First-principles data

Q: What does LDA against the same structure relaxed again give for gamma-Si3N4 (compare: structure)?
A: The LDA energy above the lower-energy polymorph in the trial report is 69 meV atom⁻¹.

Q: What does LDA against the same structure relaxed again give for Bi2O3 [P63mc, hexagonal] (compare: structure)?
A: The LDA energy above the lower-energy polymorph in the trial report is 29 meV atom⁻¹.